Crystal, System, Functional, Remark, "log10(r_net / s⁻¹) per site at 150 °C, competing reactions neglected", "log10(r_net / s⁻¹) per site at 250 °C, competing reactions neglected", "log10(r_net / s⁻¹) per site at 350 °C, competing reactions neglected", "log10(r_net / s⁻¹) per site at 450 °C, competing reactions neglected"
"model SiOCH: methylated a-SiO2, 2.8 Si-CH3 nm⁻², 1.4 OH nm⁻²", "reaction O-H* + APTES → O-Si(OEt)2(C3H8N)* + EtOH (APTES = (3-aminopropyl)triethoxysilane), 1.45 nm² surface unit cell, gas-phase pressure of 10 Pa", transition-state theory on rev-vdW-DF2//r2SCAN+rVV10, this method missed its lab check on sticking probabilities; one patch of a glass that a learned potential made; the slab may have a lower form, -4.5, -4.8, -4.9, -5.0